Calculated properties

formula, space group, case, method, density of states within about 0.4 eV of the Fermi level [states/eV per atom]
orthorhombic Cu5Zn6, Immm, "neutral Zn vacancy defect (11-fold site), 33-atom cell", DFT-PBEsol, 0.268